Computed values

| Compound | Symmetry | Case | Theory | Average DOS within approximately ±0.4 eV of the Fermi level [states/eV per atom] |
|---|---|---|---|---|
| Mo$_{2}$Ga$_{2}$C | P6$_{3}$/mmc | Sn$_{\mathrm{Ga}}$, 1 in every 16 substituted | r2SCAN+D3(BJ)-ATM | 0.387 |